DFT results

We ran DFT-HSE06 on an O atom (bonded to 1 Si at 1.61 Å and 2 Hf at 2.20 to 2.34 Å; 4.7 Å from the defect's centre; 0.2 Å into the monoclinic HfO2 from the interface) at an O vacancy with 2 La in place of 2 Hf beside it (charge -2; 1.0 Å into the monoclinic HfO2 from the interface) in a stack of monoclinic HfO2(001) on amorphous SiO2 (remark: one small model of the interface; includes a wider rearrangement of the stack) and found that its intrinsic-atomic-orbital (IAO) charge of O (ground state) is -0.89 e. We ran DFT-HSE06 on an O atom (bonded to 2 Si at 1.63 to 1.65 Å with an angle of 132°; 3.1 Å from the defect's centre; 1.4 Å into the amorphous SiO2 from the interface) at a Si dangling bond (backed by three Si, a centre of the Pb family) (charge 0; spin moment 1 μB; 0.9 Å into the Si from the interface) in a stack of SiO2 on Si(001) under 1.5% biaxial tension (remark: one small model of the interface) and found that its intrinsic-atomic-orbital (IAO) charge of O (ground state) is -0.91 e. When an O atom (bonded to 2 Al at 1.73 to 2.11 Å and 1 Hf at 2.00 Å; 3.4 Å from the defect's centre; 0.5 Å into the amorphous Al2O3 from the interface) at interstitial H (charge +1; 1.9 Å into the amorphous Al2O3 from the interface) in a stack of non-crystalline HfO2 layer over a non-crystalline Al2O3 underlayer is calculated with DFT-HSE06 (remark: one small model of the interface), the intrinsic-atomic-orbital (IAO) charge of O (ground state) is -0.81 e. We ran DFT-HSE06 on an O atom (bonded to 4 Hf at 2.16 to 2.44 Å; 5.3 Å into the amorphous HfO2 from the SiO2/HfO2 interface nearest the channel's lower face) in a stack of La-doped HfO2/SiO2 on Si(001) (remark: one small model of the interface) and found that its intrinsic-atomic-orbital (IAO) charge of O (ground state) is -0.85 e. We ran DFT-HSE06 on an O atom (bonded to 3 Al at 1.77 to 1.92 Å; 5.5 Å from the defect's centre; 5.2 Å into the amorphous Al2O3 from the interface) at an O vacancy (charge 0; 5.8 Å into the amorphous Al2O3 from the interface) in a stack of cation-terminated In0.5Ga0.5As(001)/Al2O3 heterostructure (remark: one small model of the interface; the alloy is an ordered stand-in) and found that its intrinsic-atomic-orbital (IAO) charge of O (ground state) is -0.90 e. When an O atom (bonded to 3 Al at 1.78 to 1.81 Å; 5.2 Å into the amorphous Al2SiO5 from the interface at the N face (000-1) of GaN) in a stack of Al2SiO5/GaN(0001) interface is calculated with DFT-HSE06 (remark: one small model of the interface), the intrinsic-atomic-orbital (IAO) charge of O (ground state) is -0.92 e. We ran DFT-HSE06 on an O atom (bonded to 3 Al at 1.68 to 1.98 Å; 2.6 Å from the defect's centre; 2.9 Å into the amorphous Al2O3 from the interface at the Ga face (0001) of GaN) at an O vacancy (charge +2; 4.8 Å into the amorphous Al2O3 from the interface at the Ga face (0001) of GaN) in a stack of Al2O3/GaN(0001) interface (remark: one small model of the interface; the glass has partly ordered; includes a wider rearrangement of the stack) and found that its intrinsic-atomic-orbital (IAO) charge of O (ground state) is -0.89 e. When an O atom (bonded to 2 Ge at 1.74 to 1.75 Å with an angle of 132°; 5.0 Å into the amorphous GeO2 from the interface) in a stack of GeO2/Ge(001) structure after nitridation is calculated with DFT-HSE06 (remark: one small model of the interface), the intrinsic-atomic-orbital (IAO) charge of O (ground state) is -0.84 e. We ran DFT-HSE06 on an O atom (bonded to 2 Al at 1.87 to 1.94 Å, 1 Zn at 2.04 Å and 1 In at 2.35 Å; 0.2 Å into the amorphous In3GaZn2O8 from the interface) in a stack of non-crystalline Al2O3 layer over a non-crystalline In3GaZn2O8 underlayer (remark: one small model of the interface) and found that its intrinsic-atomic-orbital (IAO) charge of O (ground state) is -0.95 e. When an O atom (bonded to 1 Al at 1.72 Å, 1 Zn at 1.87 Å and 1 In at 2.08 Å; 3.1 Å from the defect's centre; 2.0 Å into the amorphous InGaZnO4 from the interface) at an O vacancy with added 2 F (charge 0; 0.5 Å into the amorphous Al2O3 from the interface) in a stack of non-crystalline Al2O3 layer over a non-crystalline InGaZnO4 underlayer is calculated with DFT-HSE06 (remark: one small model of the interface; includes a wider rearrangement of the stack; atoms move off their sites), the intrinsic-atomic-orbital (IAO) charge of O (ground state) is -1.00 e. When an O atom (bonded to 1 Si at 1.71 Å and 2 Al at 1.84 to 2.07 Å; 4.3 Å from the defect's centre; 0.9 Å into the amorphous Al2O3 from the interface) at an O vacancy (charge +2; 0.5 Å into the amorphous SiO2 from the interface) in a stack of non-crystalline Al2O3 layer over a non-crystalline SiO2 underlayer is calculated with DFT-HSE06 (remark: one small model of the interface), the intrinsic-atomic-orbital (IAO) charge of O (ground state) is -0.86 e. When an O atom (bonded to 3 Al at 1.79 to 1.93 Å; 3.6 Å into the amorphous Al2O3 from the interface) in a stack of non-crystalline Al2O3 layer over a non-crystalline InGaZn4O7 underlayer is calculated with DFT-HSE06 (remark: one small model of the interface), the intrinsic-atomic-orbital (IAO) charge of O (ground state) is -0.89 e. When an O atom (bonded to 1 H at 0.96 Å, 1 Zn at 2.14 Å and 2 Hf at 2.15 to 2.76 Å; bonded to the added H; 1.0 Å into the amorphous HfO2 from the interface) at interstitial H (charge +1; 0.2 Å into the amorphous HfO2 from the interface) in a stack of non-crystalline HfO2 layer over a non-crystalline In3GaZn2O8 underlayer is calculated with DFT-HSE06 (remark: one small model of the interface), the intrinsic-atomic-orbital (IAO) charge of O (ground state) is -0.88 e. We ran DFT-HSE06 on an O atom (bonded to 4 La at 2.32 to 2.63 Å; 5.8 Å into the amorphous La2O3 from the interface) in a stack of non-crystalline La2O3 layer over a non-crystalline HfO2 underlayer (remark: one small model of the interface) and found that its intrinsic-atomic-orbital (IAO) charge of O (ground state) is -0.72 e. We ran DFT-HSE06 on an O atom (bonded to 2 Si at 1.62 to 1.65 Å with an angle of 166°; 3.3 Å from the defect's centre; 0.6 Å into the amorphous Si4O5N2 from the interface) at a Si dangling bond (backed by three Si, a centre of the Pb family) with added F (charge 0; 0.9 Å into the Si from the interface) in a stack of Si4O5N2/Si(001) stack (remark: one small model of the interface) and found that its intrinsic-atomic-orbital (IAO) charge of O (ground state) is -0.89 e. We ran HSE06 on HSE06+D3(BJ) geometries on an O atom (bonded to 4 Hf at 2.09 to 2.44 Å; 3.0 Å into the amorphous HfO2 from the interface) in a stack of single-layer WSe2 with an amorphous HfO2 overlayer (remark: one small model of the interface) and found that its intrinsic-atomic-orbital (IAO) charge of O (ground state) is -0.82 e.